Compound; Space group; Theory; Largest spin moment within a sphere [μB]
monoclinic Gd4N2Se2S; C2/m, #12; r2SCAN; 6.85